## orthorhombic intermetallic Ag5Au3 (space group Cmmm)
r²SCAN results
real part of the dielectric function at 633 nm: -16
imaginary part of the relative permittivity at 633 nm: 2.2